Simulation summary

## P substituting for Sc at the Σ5 (310)[001] symmetric tilt grain boundary in L1_2-Al3Sc, 1.06 nm² per solute atom
r2SCAN meta-GGA results
remark: not checked against measurements; the solute relaxes over 1 Å off that site
solute segregation energy to the energetically preferred site from a substitutional site in bulk Al3Sc (negative if bound): -1.59 eV